Simulation summary

## a-InZnO (In:Zn = 5:1), O atom (bonded to 3 In and 1 Zn at 2.06 to 2.21 Å), defect-free, quenched sample 5
HSE06 on r2SCAN geometries results
remark: such values missed their lab check; a learned potential made the glass
quadrupole coupling C_Q of ¹⁷O: 2.96 MHz

## gaseous MoO2H(iPr-amd), name: (N,N'-diisopropylacetamidinato)hydridodioxomolybdenum
ωB97M-V without VV10//ωB97X-D3(BJ) results
remark: not checked against measurements
mean static electronic polarizability: 23.4 Å³

## the reaction CH3Br* → CH3* + Br* on Si-terminated ZrSi2(021) (axes c < a < b)
optB88-vdW//rev-vdW-DF2 results
remark: not checked against measurements
reaction energy (each species adsorbed separately): -2.29 eV

## (0001) face of beta-Si3N4 bearing 6.0 chlorine atoms and 6.0 NH groups per square nanometer, etch step (*N)SiCl3 + HF(g) → *NH + SiCl3F(g) (HF breaking the last Si-N back bond; once the site has reacted with 2 HCl), 1.50 nm² cell
transition-state theory on HSE06-D3(BJ)//r2SCAN+rVV10 with a ωB97M-V cluster correction results
remark: r2SCAN+rVV10 missed its lab check on barriers; a higher saddle may lie on the way; includes the strain of a crowded layer
log10 of the rate of crossing the barrier in s⁻¹ (from the gas at 1 Torr, per free site, 25 °C): -9.5
log10 of the rate of crossing the barrier in s⁻¹ (from the gas at 1 Torr, per free site, 250 °C): -4.5
log10 of the rate of crossing the barrier in s⁻¹ (from the gas at 1 Torr, per free site, 600 °C): -1.8
log10 of the rate constant of crossing the barrier in s⁻¹ (from the adsorbed state, 25 °C): -2.6
log10 of the rate constant of crossing the barrier in s⁻¹ (from the adsorbed state, 250 °C): 3.6